DFT results

Crystal; Space group; System; Method; Remark; Electron effective mass [electron masses]
Mo3 Se8 W1; Pmm2; +1.5% (010) biaxial strain; optB88-vdW; -; 0.80
Cd1 Mg1 O3 Zn1; P3m1; under uniaxial strain of +0.75% in the [1-100] direction; GLLB-SC; -; 0.26
La3Ti2N3O4; I-4m2; -1.5% uniaxial strain along [001]; GGA-PBEsol; -; 0.43
BaSnTi2O6; Amm2; -; GGA-PBEsol; -; 1.01
lithium hydroxide (LiOH); P4/nmm; +1% (001) biaxial strain; PBE+D3(BJ); -; 0.67
WMo3Te8; Imm2; -; r2SCAN+rVV10; doubtful; 0.48
As1 Bi1 O6 Sr2; I4/m; -; GGA-PBE; -; 0.45
B4 N3 P1; Imm2; -; LDA; -; 0.61
Hf1 O8 Ti3; Immm; +1.2% (001) biaxial strain; r²SCAN; doubtful; 1.13
S1 Te4 Zn5; R3m; -; GGA-PBE; -; 0.10
Ag1 O2 Sc1; P3m1; -; r²SCAN; -; 0.48
Ba2SrSn3O9; Cmmm; -; GGA-PBE; -; 0.15
C3 Ge2 Sn1; Cm; -; GGA-PBEsol; doubtful; 0.32
SnGe5N8; F-43m; -0.8% uniaxial strain along [001]; GGA-PBE; -; 0.15
S3 Se1 Te1 Zn5; R3m; -; GGA-PBEsol; doubtful: the gap is so narrow that the bands may be inverted; 0.11
Ba2 Bi1 Nb1 O6; Amm2; -; GGA-PBEsol; doubtful; 2.93
Ba3ZrTi2O9; Cmm2; -; GGA-PBEsol; -; 0.61
GeSi3C3Sn; C2; +4.5% biaxial strain in the (001) plane; GGA-PBEsol; doubtful: the gap is so narrow that the bands may be inverted; 0.27
Ga5 In1 N6; Cm; -; GGA-PBEsol; -; 0.14
yttrium niobate (YNbO4); P-4m2; at p = 12 GPa; GGA-PBEsol; doubtful; 0.59
Ba2 O6 Sn1 Zr1; P4/mmm; -; AM05; -; 0.31
Ge6 S1 Se3 Te2; Pm; -; GGA-PBE; doubtful: the gap is so narrow that the bands may be inverted; 0.18
S8 Ti3 Zr1; -; freestanding sheet; GGA-PBE; doubtful: the gap is so narrow that the bands may be inverted; 0.47
B1 In1 N4 Sc2; Cm; +1.5% biaxial strain parallel to (010), zero out-of-plane strain; r²SCAN; -; 0.20